r2SCAN predicts that lead vanadium sulfide (PbVS$_{2}$) [P6$_{3}$/mmc] has an E$_{f}$ of -0.88 eV per atom.